Calculated properties

## Fe$_5$GaAl$_4$ intermetallic in P4/mmm, #123
r²SCAN results
net magnetization: 0.00 μB/atom